First-principles data

Formula & Case & Theory & Remark & Result \\
\hline
a-SiO₂/a-InGaZnO₄ stack (model 2) & O atom (bonded to 1 H at 0.99 Å, 1 Zn at 1.98 Å and 1 In at 2.01 Å; bonded to the added H; 0.9 Å into the amorphous InGaZnO4 from the interface) at a Ga vacancy with added H (charge 0; 1.3 Å into the amorphous InGaZnO4 from the interface) in a stack & r2SCAN ΔSCF on HSE06 geometries & atoms' shifts narrowly missed their lab check; one small model of the interface; includes a wider rearrangement of the stack; atoms move off their sites & O 1s core-level shift with respect to the mean binding energy in the interior of a-InGaZnO₄ without the defect 0.64 eV \\
a-ZrO₂/a-Al₂O₃ stack & O atom (bonded to 3 Zr at 2.01 to 2.19 Å; 2.5 Å from the defect's centre; 0.7 Å into the amorphous ZrO2 from the interface) at an O vacancy (charge 0; 1.9 Å into the amorphous ZrO2 from the interface) in a stack & HSE06 ΔSCF & atoms' shifts narrowly missed their lab check; one small model of the interface & O 1s core-level shift with respect to the mean binding energy in the interior of a-ZrO₂ without the defect -0.02 eV \\
amorphous indium gallium zinc oxide with an atomic ratio of In:Ga:Zn = 1:1:4 & O atom (neighbours Ga at 1.85 Å (which has 4 O), Zn at 1.89 Å (4 O), Zn at 1.92 Å (4 O)), no defects, quench #5 & r2SCAN ΔSCF & not checked against measurements; a learned potential made the glass & O 1s core-level binding energy shift relative to the O average in the defect-free film -0.17 eV \\
amorphous indium gallium zinc oxide with an atomic ratio of In:Ga:Zn = 1:3:6 & O atom (of a hydroxyl; neighbours In at 2.10 Å (which has 5 O), Zn at 2.26 Å (5 O), In at 2.28 Å (5 O); H at 0.990 Å; 0.99 Å from the defect) at an O vacancy holding two H (charge +2; as one H on metal and a hydroxyl; the missing O was bonded to 3 In and 1 Zn; nearest metals In at 2.2 Å, In at 2.4 Å, Zn at 2.5 Å, In at 3.1 Å and In at 3.2 Å) & HSE06 ΔSCF on r2SCAN geometries & a learned potential made the glass; without the cell's charged background, about 0.2 eV higher per unit of positive charge & O 1s core-level binding energy shift relative to the O average in the defect-free film 1.17 eV \\
amorphous Ga-Zn oxide (Ga:Zn = 2:1) & O atom (neighbours Ga at 1.92 Å (which has 4 O), Zn at 1.94 Å (4 O), Zn at 2.00 Å (4 O), Zn at 2.16 Å (4 O)), defect-free, quenched sample 4 & HSE06 ΔSCF on r2SCAN geometries & not checked against measurements; a learned potential made the glass & O 1s core-level binding energy shift relative to the O average in the defect-free film 0.18 eV \\
amorphous In-Ga-Zn oxide (In:Ga:Zn = 5:1:6) & O atom (of a hydroxyl; neighbours Zn at 2.01 Å (which has 4 O), In at 2.21 Å (6 O), In at 2.22 Å (6 O); H at 0.984 Å; 0.98 Å from the defect) at interstitial H (charge +1; as a hydroxyl; nearest metals Zn at 2.4 Å, Ga at 2.5 Å, In at 2.7 Å, In at 2.7 Å and In at 3.0 Å) & HSE06 ΔSCF on r2SCAN geometries & a learned potential made the glass; includes a lasting rearrangement of the glass; without the cell's charged background, about 0.2 eV higher per unit of positive charge & O 1s core-level binding energy shift relative to the O average in the defect-free film 1.86 eV \\
amorphous oxide of In and Zn in the atomic ratio 5:1 & O atom (neighbours In at 2.15 Å (which has 6 O), In at 2.16 Å (5 O), In at 2.18 Å (6 O), In at 2.31 Å (5 O); 2.44 Å from the defect) at an O vacancy holding one H (charge +1; as H on metal; the missing O was bonded to 4 In; nearest metals In at 2.1 Å, In at 2.2 Å, In at 2.2 Å, In at 2.4 Å and In at 3.8 Å) & LAK ΔSCF on r2SCAN geometries & not checked against measurements; a learned potential made the glass; includes a lasting rearrangement of the glass; without the cell's charged background, about 0.2 eV higher per unit of positive charge & O 1s core-level binding energy shift relative to the O average in the defect-free film 0.41 eV \\
hexagonal La₂O₃ & complex of Hf at the La position and Sr at the La position (Hf(La)–Sr(La)), charge 0, on the O site with 4 La at 2.37 to 2.45 Å, atom: O with 1 Hf at 2.14 Å, 3 La at 2.58 to 2.81 Å and 1 Sr at 2.91 Å, 2.1 Å from the defect & HSE06 ΔSCF on r2SCAN geometries & such values missed their lab check & O 1s core-level shift relative to the same site in the perfect crystal 0.42 eV; O 1s core-level binding energy shift relative to the average over O sites in the perfect crystal 0.16 eV \\